Computed values

CoAu₂Zn₅(100) (I4/mmm), 9.8 Å film
functional: DFT-PBEsol
γ_surf: 1.33 J m⁻²

CaO2 (Pna21), (010) surface, 7.2 Å film
functional: TM
remark: doubtful: it includes the strain energy of another functional's geometry
γ_surf: 1.37 J m⁻²

NbW2Mo (F-43m), (110) surface, 6.7 Å film
functional: WC
remark: doubtful: it includes the strain energy of another functional's geometry
γ_surf: 3.45 J m⁻²

Sr₂CuSi(112̄0) (R3m), 8.3 Å film
functional: MS-B86bl
remark: doubtful: it includes the strain energy of another functional's geometry
γ_surf: 0.63 J m⁻²

AgCu5 (Amm2), (010) surface, 7.9 Å film
functional: HISS
remark: doubtful: it includes the strain energy of another functional's geometry
γ_surf: 1.28 J m⁻²

Y2Hf2Ir3 (R-3m), (10-11) surface, 11.7 Å film
functional: DFT (LDA)
remark: doubtful: it includes the strain energy of another functional's geometry
γ_surf: 2.25 J m⁻²

CrGe (P6/mmm), (10-10) surface, 10.0 Å film
functional: DFT-PBEsol
γ_surf: 2.04 J m⁻²

Be2SnGeP4 (I-4), (100) surface, 5.3 Å film
functional: DFT (LDA)
remark: doubtful: it includes the strain energy of another functional's geometry
γ_surf: 1.09 J m⁻²

GaTaO₄(100) (I4₁md), 9.8 Å film
functional: r2SCAN+D3(BJ)-ATM
γ_surf: 1.33 J m⁻²

HfTi2N2 (Immm), (010) surface, 4.1 Å film
functional: DFT-PBEsol
γ_surf: 2.09 J m⁻²

ZrNbO4 (C2/m), (001) surface, 6.4 Å film
functional: r2SCAN+D3(BJ)
remark: doubtful: a missing or small moment may come from starting with too little spin, or none
γ_surf: 1.18 J m⁻²

Ru₄Ir₅(100) (I4/mmm), 8.1 Å film
functional: PET-OMAD-S (machine-learned potential)
γ_surf: 3.24 J m⁻²